Calculated properties

K2LaYO4 (#10), +3.38% [010]/[001] shear strain by HSE06+BSE => real part of the complex refractive index at 589 nm with excitonic effects 1.994